Simulation summary

| compound | case | method | remark | smallest unit cell dimension [angstrom] | median cell edge length [angstrom] | largest unit cell length [angstrom] | unit-cell volume per formula unit (V/Z) [Å^3] | largest deviation of an atom from its ideal position [angstrom] |
|---|---|---|---|---|---|---|---|---|
| α-PbO2-type TiO2 with 1 Sr substituted for Ti and 1 O vacancy per 12 formula units | lowest arrangement found, stress-free, space group P1 | r2SCAN+rVV10 | not checked against measurements; the α-PbO2-type cell is partly reconstructed; the α-PbO2-type cell's phonons weren't tested | 4.749 | 4.885 | 5.470 | 31.67 | 1.03 |